non-crystalline In–Ga–Zn oxide with [In]:[Ga]:[Zn] = 1:2:1, O atom (neighbours Ga at 1.86 Å (which has 4 O), Ga at 1.88 Å (4 O), Zn at 2.08 Å (4 O)), 1 eV broadening applied, energies calibrated with the experimental ZnO peak, for defect-free quenched realization 5 after reorganising to a lower-energy structure by r²SCAN with a full core hole (remark: not checked against measurements; a learned potential made the glass) → O K-edge absorption intensity at the top of peak 1 of 3 (as a cross section) 1.27 Mb, O K-edge absorption cross section at the 2nd of 3 peaks 0.73 Mb, O K-edge XANES peak cross-section (peak 3 of 3) 0.37 Mb
amorphous In-Ga-Zn oxide (In:Ga:Zn = 2:1:3), O atom (neighbours In at 2.05 Å (which has 5 O), Zn at 2.16 Å (5 O), In at 2.28 Å (6 O), In at 2.29 Å (6 O)), defect-free, quenched sample 6, 1 eV broadening, energy scale calibrated to ZnO's measured peak by r²SCAN with a full core hole (remark: not checked against measurements; a learned potential made the glass) → O K-edge absorption intensity at the top of peak 1 of 2 (as a cross section) 0.99 Mb, O K-edge absorption cross section at the 2nd of 2 peaks 0.82 Mb
amorphous In-Ga-Zn oxide (In:Ga:Zn = 1:3:2), mean spectrum of 8 random O atoms, defect-free, quenched sample 7, 1 eV broadening, energy scale calibrated to ZnO's measured peak by r²SCAN with half a core hole (remark: not checked against measurements; a learned potential made the glass) → O K-edge absorption intensity at the top of peak 1 of 2 (as a cross section) 0.97 Mb, O K-edge absorption cross section at the 2nd of 2 peaks 1.11 Mb
amorphous In-Ga-Zn oxide (In:Ga:Zn = 2:2:1), O atom (neighbours Ga at 1.89 Å (which has 5 O), In at 2.06 Å (6 O), In at 2.25 Å (5 O)), defect-free, quenched sample 6, 1 eV broadening, energy scale calibrated to ZnO's measured peak by r²SCAN with a full core hole (remark: not checked against measurements; a learned potential made the glass) → O K-edge absorption intensity at the top of peak 1 of 3 (as a cross section) 0.98 Mb, O K-edge absorption cross section at the 2nd of 3 peaks 0.61 Mb, O K-edge XANES peak cross-section (peak 3 of 3) 0.78 Mb
a-InZnO (In:Zn = 2:1), O atom (of a hydroxyl; neighbours Zn at 2.14 Å (which has 5 O), In at 2.17 Å (6 O), In at 2.22 Å (6 O); H at 0.980 Å; 0.98 Å from the defect) at interstitial H (charge +1; as a hydroxyl; nearest metals In at 2.6 Å, In at 2.6 Å, Zn at 2.7 Å, Zn at 2.8 Å and Zn at 3.0 Å), 1 eV broadening, energies calibrated against the measured ZnO peak by LAK with a full core hole on r²SCAN geometries (remark: not checked against measurements; a learned potential made the glass; includes a lasting rearrangement of the glass) → O K-edge absorption intensity at the top of peak 1 of 2 (as a cross section) 1.53 Mb, O K-edge absorption cross section at the 2nd of 2 peaks 0.78 Mb
non-crystalline In–Ga–Zn oxide with [In]:[Ga]:[Zn] = 3:2:1, O atom (of a hydroxyl; neighbours Ga at 1.92 Å (which has 4 O), In at 2.17 Å (6 O), In at 2.46 Å (6 O); H at 0.998 Å; 1.0 Å from the defect) at interstitial H (charge +1; as a hydroxyl; nearest metals Ga at 2.5 Å, In at 2.6 Å, Ga at 2.6 Å, In at 2.7 Å and In at 2.8 Å), 1 eV broadening, energies calibrated against the measured ZnO peak by r²SCAN with half a core hole (remark: not checked against measurements; a learned potential made the glass) → O K-edge absorption intensity at the top of peak 1 of 2 (as a cross section) 0.77 Mb, O K-edge absorption cross section at the 2nd of 2 peaks 2.05 Mb
a-InGaO (In:Ga = 1:5), O atom (neighbours Ga at 1.83 Å (which has 4 O), Ga at 1.92 Å (5 O), Ga at 2.05 Å (5 O)), undefected host, quenched structure no. 1, broadening width 1 eV, energies corrected to reproduce the experimental peak in ZnO by r²SCAN with half a core hole (remark: not checked against measurements; a learned potential made the glass) → O K-edge absorption intensity at the top of peak 1 of 3 (as a cross section) 1.17 Mb, O K-edge absorption cross section at the 2nd of 3 peaks 0.77 Mb, O K-edge XANES peak cross-section (peak 3 of 3) 0.50 Mb
amorphous In-Ga-Zn oxide (In:Ga:Zn = 1:1:2), O atom (neighbours Ga at 1.84 Å (which has 4 O), Zn at 1.91 Å (4 O), Zn at 1.93 Å (4 O)), defect-free, quenched sample 5, 1 eV broadening, energy scale calibrated to ZnO's measured peak by r²SCAN with a full core hole (remark: not checked against measurements; a learned potential made the glass) → maximum cross section σ_max of the sole O K-edge absorption peak 1.02 Mb